Formula, Symmetry, Case, Method, C_Q(⁶⁹Ga) [MHz], Site spin magnetisation (Voronoi-cell integration) [electrons]
wurtzite GaN, P63mc, "vacancy of Ga next to interstitial H, charge 0, spin 1, about Cs symmetry, nucleus: Ga with 4 N at 1.93 to 1.95 Å, 1.93 Å from the atom with the most spin, mean of 2 alike, the higher in isotropic coupling's size of 2 such", PBEsol on HSE06 geometries, 10.2, -0.001
β-Ga2O3, "C2/m, No. 12", "F–vacancy complex (F_O–V_Ga), charge 0, spin 1, on the Ga site with 4 O at a mean 1.84 Å and the O site with 3 Ga at a mean 1.91 Å, about C1 symmetry, nucleus: Ga with 6 O at 1.89 to 2.03 Å, part of the defect, 3.69 Å from the atom with the most spin", DD-PBE0 on HSE06 geometries, 17.5, -0.011